Calculated properties

crystal	case	theory	remark	energy of the transition state less that on the clean surface, both relative to the gas [eV]
the reaction RhF6* + B* → RhF5* + BF* on Rh(111) precovered with 23.8 B per nm²	1.01 nm² cell	r2SCAN+rVV10//rev-vdW-DF2	the same calculation in rev-vdW-DF2 missed its lab check on clean surfaces' barriers; the layer has a lower arrangement that the search missed; the barrier may be too high, as the path starts above the reactants' lowest state; the surface itself rearranges; the layer rearranges into a lower form than its reference; only an estimate, as no saddle converged; the slab's lower magnetic state isn't used; further bonds break past the saddle	-2.01
the reaction H2* → 2 H* on Mo(321) precovered with 2.4 (Cp) per nm²	1.67 nm² cell	rev-vdW-DF2	this method missed its lab check on clean surfaces' barriers; the layer has a lower arrangement that the search missed; the clean surface's cell may differ in width	0.06
the reaction Ru(cymene)(chd)* + O* → Ru(cyclo[CH2CHCHCHCHCH])(cymene)* + OH* on Ru(10-15) precovered with 5.9 O per nm²	1.69 nm² cell, chd: 1,3-cyclohexadiene, cymene: p-cymene	optB88-vdW//rev-vdW-DF2	the same calculation in rev-vdW-DF2 missed its lab check on clean surfaces' barriers; the barrier may be far too high, as the path may not begin at the reactant's lowest pose; the layer rearranges into a higher form than its reference, and a lower one may exist; the search may have missed a lower arrangement of the layer; the clean surface's cell may differ in width	3.24
reaction Ir(CH2CHCHCH2)(Cp)* → Ir(CH2CHCHCH2)* + (Cp)* on Ir(211) precovered with 5.5 H per nm²	1.82 nm² cell	RPBE//rev-vdW-DF2	the barrier may be far too high, as the path may not begin at the reactant's lowest pose; the clean surface was searched harder than the layer; DFT didn't follow the whole path; the clean surface's value is doubtful; it binds differently on the clean surface	2.62